Compound & Symmetry & Functional & Result \\
\hline
rhombohedral Zr$_{3}$Fe$_{8}$Sn & R3m & DFT-r2SCAN & worst-axis resistivity scaling figure of merit ρ$_{0}$ × λ 37.3 ×10⁻¹⁶ Ω m²; transport spin polarization 12 % \\
orthorhombic EuAl$_{2}$AmO$_{6}$ & Imm2 & DFT-HSE06 & computed band gap 1.02 eV \\
rhombohedral Na$_{3}$Y$_{3}$PtO$_{8}$ & R$\bar{3}$m & DFT-r2SCAN & electron effective mass m$_{n}$* (density of states) 1.9 m_0; conduction-band effective DOS at 300 K 6.3e+19 per cm³; splitting between the lowest and second-lowest conduction bands 0.80 eV; hole effective mass m$_{p}$* 3.0 m_0; density-of-states mass m$_{d}$* for holes 8.6 m_0; N$_{v}$ at 300 K 6.4e+20 per cm³ \\
monoclinic CsMgSbS$_{3}$ & P2$_{1}$/m & DFT-HSE06 & computed minimum direct band gap 2.56 eV; computed E$_{g}$^SOC 2.26 eV; computed spin-orbit-corrected direct band-gap energy 2.50 eV \\
orthorhombic Zr$_{2}$PdGa & Amm2 & DFT-r2SCAN & elastic tensor component C$_{11}$ 192 GPa; elastic tensor component C$_{12}$ 115 GPa; elastic tensor component C$_{13}$ 103 GPa; elastic tensor component C$_{22}$ 144 GPa; elastic tensor component C$_{23}$ 103 GPa; elastic tensor component C$_{33}$ 217 GPa \\
YScPt2Ga4 & Amm2 & DFT-r2SCAN & unscreened plasma energy of the conduction electrons 4.26 eV; minimum unscreened plasma energy over polarizations 3.65 eV; lowest volume plasmon energy E$_{p}$ 14.47 eV; opaque-surface solar absorptance α$_{sol}$ 44 %; visible transmittance T$_{vis}$ at a film thickness of 10 nm 23 %; hyperbolic spectral bandwidth Δ(ħω) 0.00 eV \\
CoPt5Cu4 & P4/mmm & DFT-r2SCAN & unscreened plasma energy of the conduction electrons 6.31 eV; minimum unscreened plasma energy over polarizations 4.98 eV; localized surface plasmon resonance quality factor −ε$_{1}$/ε$_{2}$ at 633 nm 0.70; opaque-surface solar absorptance α$_{sol}$ 29 %; visible transmittance T$_{vis}$ at a film thickness of 10 nm 25 %; hyperbolic spectral bandwidth Δ(ħω) 0.00 eV \\
tetragonal Y$_{2}$HfSi$_{2}$ & P4/mbm & DFT-r2SCAN & imaginary part of the interband dielectric function at 0.5 eV 31; imaginary part of the interband dielectric function at 0.75 eV 23; imaginary part of the interband dielectric function at 1 eV 21; imaginary part of the interband dielectric function at 1.25 eV 17; imaginary part of the interband dielectric function at 1.5 eV 16; imaginary part of the interband dielectric function at 2 eV 14 \\
tetragonal CaIr$_{4}$Si$_{2}$ & P4$_{2}$/mnm & DFT-r2SCAN & partial DOS of Ca 3d states at E$_{F}$ per eV and Ca atom 0.11; partial DOS of Ir 5d states at E$_{F}$ per eV and Ir atom 0.74; partial DOS of Si 3p states at E$_{F}$ per eV and Si atom 0.14 \\
tetragonal Ag$_{4}$HfF$_{10}$ & I4/m & DFT-r2SCAN & DOS at the Fermi level (SOC included) 0.38 per eV per atom \\
hexagonal FrSnP & P6$_{3}$mc & r2SCAN+rVV10 & average volume per atom 34.1 A^3/atom \\
tetragonal ZrTiSe & P4/nmm & DFT-r2SCAN & average Bader volume of Zr 18.5 Å^3; average Bader volume of Ti 16.0 Å^3; average Bader volume of Se 25.3 Å^3 \\
monoclinic AgSiTeO$_{6}$ & C2/c & DFT-HSE06 & computed band gap 2.11 eV \\
BaDy2S4 & Pnma & r2SCAN+rVV10 & mean net atomic charge of Ba from Bader analysis 1.48 e; mean net atomic charge of Dy from Bader analysis 1.97 e; mean net atomic charge of S from Bader analysis -1.36 e \\
orthorhombic MgPt$_{2}$RhO$_{6}$ & Cmmm & DFT-r2SCAN & Drude plasma frequency 2.13 eV; rms electron group velocity at E$_{F}$ 2.27 ×10⁵ m/s; ρ$_{0}$ × λ 36.0 ×10⁻¹⁶ Ω m²; minimum unscreened plasma frequency 0.67 eV; largest principal value of ω$_{p}$ 3.48 eV; ρ × λ (best axis) 17.0 ×10⁻¹⁶ Ω m² \\
cubic FeRh$_{6}$Ir & Fm$\bar{3}$m & DFT-r2SCAN & imaginary part of the interband dielectric function at 3 eV 14; imaginary part of the interband dielectric function at 5 eV 4.5 \\